{"compound": "Li2FeInO4", "space_group": "Amm2", "method": "DFT-r2SCAN", "enthalpy of formation [eV/atom]": -1.85}
{"compound": "lead chloride (PbCl2)", "space_group": "Fm-3m", "measured": "PbCl2 (PbCl2 structure, Pnma): formation enthalpy -359.6 kJ/mol, or -1.242 eV/atom", "method": "DFT-r2SCAN", "enthalpy of formation [eV/atom]": -1.38}
{"compound": "TaVH4", "space_group": "I41/amd", "method": "DFT-r2SCAN", "enthalpy of formation [eV/atom]": -0.20}
{"compound": "Na2MnI2Br2", "space_group": "Cmmm", "method": "r2SCAN+U", "enthalpy of formation [eV/atom]": -1.39}
{"compound": "cubic perovskite rubidium magnesium fluoride", "space_group": "Pm-3m", "method": "DFT-HSE06", "enthalpy of formation [eV/atom]": -3.37}
{"compound": "Ba2Ag3Ge5", "space_group": "P-4m2", "method": "DFT-r2SCAN", "enthalpy of formation [eV/atom]": -0.33}
{"compound": "Ba2AsI", "space_group": "R-3m", "method": "r2SCAN+rVV10", "enthalpy of formation [eV/atom]": -1.76}
{"compound": "Li2RhF", "space_group": "R-3m", "method": "DFT-PBEsol", "enthalpy of formation [eV/atom]": -1.48}